DFT results

r²SCAN gives Co2ScO5B (101) (space group Pbam) a surface energy σ of 1.1 J m⁻². r2SCAN+D4 predicts that beta-CuI (10-10) (space group P-3m1) has a surface energy σ of 0.2 J m⁻². r²SCAN predicts that the (210) surface of Fe2TiAl (space group Fm-3m) has a surface energy σ of 2.1 J m⁻². r²SCAN gives the (210) surface of Fe3Te4 (space group Fd-3m) (remark: perhaps lowered by a distortion) a surface energy σ of 0.3 J m⁻². r²SCAN gives Cu2S (20-21) (space group P-31c) a surface energy σ of 0.1 J m⁻². r2SCAN+rVV10 gives TiTe2 (0001) (space group P6_3mc) a surface energy σ of 0.2 J m⁻². r²SCAN gives the (100) surface of KBa4Sr3Ir4Ta4O24 (space group P-43m) a surface energy σ of 1.4 J m⁻². r²SCAN predicts that the (01-15) surface of LaZr3C2N2 (space group R-3m) has a surface energy σ of 1.5 J m⁻².